Simulation summary

Within DFT-LDA, Ca$_4$N$_2$HI in R$\bar{3}$m, rhombohedral is found to have an elastic Debye temperature θ$_D$ of 420.6 K.

Na2SrPbCl6 in R3 was studied in WC (remark: doubtful: it includes the strain energy of another functional's geometry), where its ΔH$_f$ equals -1.8 eV atom⁻¹.

Within HSEsol, SrZn$_2$GaGe in Fmm2, orthorhombic is found to have a N(E) within ~0.4 eV of E$_F$ of 0.189 states/eV per atom.

Within DFT (r2SCAN), tetragonal Ge₂HfSi₂W in P4mm (on the lattice of NbWGe2Si2) is found to have a ρλ along the c-axis of 22.59 10⁻¹⁶ Ω m².

Within GAM, Ca$_2$LaTaO$_6$ in R$\bar{3}$, rhombohedral is found to have a ΔH$_f$ of -2.7 eV atom⁻¹.

MgAlSiN$_3$ in P2$_1$, monoclinic was studied in DFT (r2SCAN), where its average electron effective mass equals 0.34 m_e.

Within SevenNet-0+D3(BJ) (machine-learned potential), SrTaNO2 in P4mm is found to have a V/N of 13 Å³/atom.

Cu$_2$CdTiS$_2$Se$_2$ in Fmm2, orthorhombic was studied in DFT (r2SCAN), where its lowest q = 0 optical phonon frequency ν$_{opt}$ (minus sign if imaginary) equals 54.09 cm⁻¹.

Ni$_9$In$_2$Sb in P$\bar{3}$m1, trigonal was studied in BEEF-vdW, where its V/N equals 13 Å³/atom.

Mg$_6$S$_2$Te$_3$Se in P1, triclinic was studied in SevenNet-l3i5+D3(BJ) (machine-learned potential), where its lowest q = 0 optical phonon frequency ν$_{opt}$ (minus sign if imaginary) equals 40.00 cm⁻¹.

Within DFT (r2SCAN), Ag$_2$Sc$_2$S$_3$Se in C2, monoclinic is found to have a ⟨d$_{NN}$⟩ (Sc site, 4-fold coordination) of 2.478 Å.

CaMg$_2$NAs in P4/mmm, tetragonal was studied in PET-OMAD-S (machine-learned potential), where its V/N equals 17 Å³/atom.

Within DFT-LDA, φ-AgIn2 in I4/mcm (-4.5% biaxial strain in the (110) plane) is found to have a lowest q = 0 optical phonon frequency ν$_{opt}$ (minus sign if imaginary) of 49.65 cm⁻¹.

BaCaAg4Si4 in Cmmm was studied in rMS-RPBEl, where its V/N equals 20 Å³/atom.

Within DFT (PBEsol), Co$_2$NiGa$_3$ in P4/mmm, tetragonal is found to have a N(E) within ~0.4 eV of E$_F$ of 0.546 states/eV per atom.

Within hybrid DFT (HSE06), Cd$_5$ZnSeS$_3$Te$_2$ in Cm, monoclinic is found to have a calculated E$_g$ (direct) of 1.349 eV.

Within GW (G₀W₀@r2SCAN), Ge$_2$Sn$_3$S$_4$Se$_6$ in P3m1, trigonal is found to have a calculated band gap of 0.7 eV.

Within DFT (PBEsol), Na$_2$AuH$_5$ in I4mm, tetragonal is found to have a reciprocal of the direction-averaged inverse hole effective mass of 0.568 m_e, a VRH shear modulus G of 12.65 GPa, an E$_{VRH}$ of 31.51 GPa, a c$_{11}$ of 37.01 GPa and a c$_{12}$ of 12.14 GPa.

Within SCAN+rVV10, Sn3GeC2Pb2 in R3m (remark: doubtful: it includes the strain energy of another functional's geometry) is found to have a ΔH$_f$ of 0.7 eV atom⁻¹.

WMnFeAl in F$\bar{4}$3m, cubic was studied in DFT-LDA, where its N(E) within ~0.2 eV of E$_F$ equals 0.259 states/eV per atom and its mean carrier speed at the Fermi energy equals 2.264 10⁵ m/s.

Within PET-OMat-S (machine-learned potential), α-CaF$_2$ ((110) biaxial strain, ε = +2%) is found to have an E(ε) − E(0) of 4.616 meV atom⁻¹ and a mean in-plane stress σ$_∥$ (positive = tensile) of 2.548 GPa.

Within HISS, CdSnPAs in I212121 is found to have a V/N of 26 Å³/atom.

Within DFT (r2SCAN), Mg$_3$Co$_2$Cu in Cmmm, orthorhombic (remark: without LO-TO splitting) is found to have a highest optical phonon frequency at Γ of 339 cm⁻¹.

CsTlO2 in R-3m (-0.75% biaxial strain in the (0001) plane) was studied in r2SCAN+D3(BJ)-ATM, where its E(ε) − E(0) equals 1.202 meV atom⁻¹ and its mean in-plane stress σ$_∥$ (positive = tensile) equals -1.429 GPa.